Crystal & Space group & System & Functional & Remark & Result \\
\hline
O6ScSr2Ta & R-3, No. 148 & - & N12 & - & relative permittivity εr (electronic contribution, averaged over directions) 4.593; polarization-averaged long-wavelength refractive index 2.143; birefringence Δn (ne − no) -0.019 \\
LaZnAl3 & I-4m2 & - & MACE-MPA-0 (machine-learned potential) & - & bulk elastic modulus 73 GPa \\
Al3As4BGa2N2 & Cm, No. 8 & - & PET-MAD-S 1.6 (machine-learned potential) & - & bulk elastic modulus 87 GPa \\
SrTl & Pm-3m, No. 221 & - & PET-OMAD-S (machine-learned potential) & - & polycrystalline shear modulus in the Voigt-Reuss-Hill approximation 10.96 GPa; E_VRH 28.96 GPa; elastic stiffness constant C11 31.26 GPa; elastic stiffness constant C12 24.80 GPa; elastic stiffness constant C44 23.24 GPa; Poisson's ratio νH in the Hill approximation 0.321 \\
BaCd2O3 & Immm, No. 71 & - & DFT (r2SCAN) & doubtful & relative permittivity εr (electronic contribution, averaged over directions) 4.843; polarization-averaged long-wavelength refractive index 2.201 \\
MgP2O6 & C2/m & on the lattice of MgAs2O6 & DFT (r2SCAN) & - & average distance from each atom to its closest neighbor 1.592 angstrom; average P-site bond length (5 nearest neighbors) 1.696 angstrom \\
CNTaV3 & Cm, No. 8 & - & r2SCAN+SOC & doubtful: the cells may differ in a second way, such as a distortion that only some of them made, so their differences needn't come from the stated change & DOS near EF (about ±0.2 eV) 0.557 states/eV per atom \\
CsHNaP & P3m1, No. 156 & at 3 GPa & PBEsol+D4 & without LO-TO splitting & highest phonon wavenumber at q = 0 (without LO–TO splitting) 2140 1/cm \\
Ga5NP4 & Imm2, No. 44 & - & DFT (r2SCAN) & - & V/N 18.2 Å^3/atom \\
Mg2STe6Zn5 & R3m, No. 160 & - & DFT-PBEsol & doubtful & lattice constant c 74.21 angstrom \\
CaAsPN4 & Cc & - & PET-OMat-S (machine-learned potential) & - & V/N 13.1 Å^3/atom \\
MAX-phase CGaTa2 & - & +2.4% biaxial strain in the (0001) plane & AM05 & - & DOS near EF (about ±0.2 eV) 0.406 states/eV per atom; elastic strain energy 15.09 meV/atom; average in-plane normal stress (+ tensile, − compressive) 7.134 GPa \\
AlHfInTi & P4mm, No. 99 & - & DFT-PBEsol & without LO-TO splitting & highest phonon wavenumber at q = 0 (without LO–TO splitting) 316 1/cm \\
Cd2InKSe3Te & Cm, No. 8 & - & DFT (r2SCAN) & doubtful: the cell and its end members may not have kept one structure & mixing energy relative to KCd2InSe4 and KCd2InTe4 in the I-42m structure -2.676 meV/atom \\
MgZr3 & Pmmn, No. 59 & - & SevenNet-l3i5 (machine-learned potential) & - & formation energy 0.03 eV per atom \\
BaCaMg2 & P4/mmm, No. 123 & - & DFT (r2SCAN) & - & DOS near EF (about ±0.2 eV) 0.885 states/eV per atom; mean Fermi speed 4.119 10⁵ m/s \\
BaMnOS & P21/m, No. 11 & - & DFT (r2SCAN) & - & V/N 20.2 Å^3/atom \\
Nb2P4TaW & Fmm2, No. 42 & on the lattice of TaWMo2P4 & DFT (r2SCAN) & - & average distance from each atom to its closest neighbor 2.459 angstrom; average Nb-site bond length (6 nearest neighbors) 2.481 angstrom \\
Al2AsBP2 & P3m1, No. 156 & -1% biaxial strain in the (10-10) plane & DFT-PBEsol & - & V/N 18.0 Å^3/atom \\
Nb2Ta & C2/m, No. 12 & - & hybrid DFT (HSE06) & - & formation energy 0.00 eV per atom \\
MoPd5 & Cmmm, No. 65 & - & hybrid DFT (HSE06) & - & formation energy -0.10 eV per atom \\
LuScTa2O8 & P2 & - & DFT (LDA) & - & formation energy -3.57 eV per atom \\
Ca6ZrS8 & Fm-3m & - & hybrid DFT (HSE06) & without LO-TO splitting & highest phonon wavenumber at q = 0 (without LO–TO splitting) 308 1/cm \\
Ta2WVP4 & P-6m2 & - & AM05 & doubtful: it includes the strain energy of another functional's geometry & formation energy -0.85 eV per atom \\
Ba2CsO5Ta & Immm, No. 71 & - & MACE-MPA-0 (machine-learned potential) & - & lowest zone-center optical phonon frequency (negative if imaginary) -94.72 1/cm \\
PtSSe & R-3m, No. 166 & +1.8% shear strain between [1-100] and [0001] & optB88-vdW & - & calculated Eg^dir 0.752 eV \\
CuPdV6 & Pm-3, No. 200 & - & SevenNet-0 (machine-learned potential) & - & vL (polycrystal) 5.770 km/s; polycrystalline transverse sound velocity 2.497 km/s; Debye characteristic temperature from elastic data 352.1 K \\
Ag2CCs2Si3 & Pmm2, No. 25 & - & DFT-PBEsol & doubtful & hole eff. mass (directional harmonic avg.) 1.275 m_0 \\
Pt2Se4Te2V & C2/m, No. 12 & - & hybrid DFT (HSE06) & doubtful: it includes the strain energy of another functional's geometry & formation energy -0.52 eV per atom \\
Br6CsGeSc & P312, No. 149 & - & DFT (r2SCAN) & without LO-TO splitting & highest phonon wavenumber at q = 0 (without LO–TO splitting) 253 1/cm \\
Al5As2Sb3 & R3m, No. 160 & - & MACE-MPA-0 (machine-learned potential) & - & polycrystalline shear modulus in the Voigt-Reuss-Hill approximation 26.75 GPa; E_VRH 69.58 GPa; elastic stiffness constant C11 97.66 GPa; elastic stiffness constant C12 38.16 GPa; elastic stiffness constant C13 35.98 GPa; elastic stiffness constant C33 108.2 GPa \\
BiGaMg & F-43m, No. 216 & - & DFT (LDA) & without LO-TO splitting & highest phonon wavenumber at q = 0 (without LO–TO splitting) 216 1/cm \\